Computed values

Within MACE-MPA-0 (machine-learned potential), Co6PtPd (space group #123) (+1.2% axial strain in the [110] direction) is found to have an applied uniaxial stress (σ > 0 for tension) of 3.274 GPa. TiCo (space group Pm-3m) (-3.6% uniaxial strain along [111], other dimensions held) was studied in DFT (PBEsol), where its applied uniaxial stress (σ > 0 for tension) equals -11.18 GPa. Within DFT (PBEsol), ScNiGa (space group #189) (-3% axial strain in the [1-100] direction) is found to have an applied uniaxial stress (σ > 0 for tension) of -3.806 GPa. PbO2 (space group Pnma) (+3% uniaxial strain along [010], other dimensions held) was studied in r2SCAN meta-GGA, where its applied uniaxial stress (σ > 0 for tension) equals 5.165 GPa. Lu3ScSb4 (space group #221) (-1.5% axial strain in the [111] direction) was studied in DFT (PBEsol), where its applied uniaxial stress (σ > 0 for tension) equals -0.513 GPa. Within DFT (PBEsol), CuInSn6 (space group #148) (-3.6% axial strain in the [1-100] direction) is found to have an applied uniaxial stress (σ > 0 for tension) of 0.114 GPa. Within DFT (PBEsol), Sc2Cu2Ga (space group #127) (+1.2% axial strain in the [110] direction) is found to have an applied uniaxial stress (σ > 0 for tension) of 1.116 GPa. Within DFT (PBEsol), PbSnSeTe (space group P4mm) (-1.5% uniaxial strain along [001]) is found to have an applied uniaxial stress (σ > 0 for tension) of -1.554 GPa. PtIn2GeO6 (space group #146) (+3.6% strain along the [0001] axis, no transverse cell relaxation) was studied in MACE-MPA-0 (machine-learned potential), where its applied uniaxial stress (σ > 0 for tension) equals 7.879 GPa.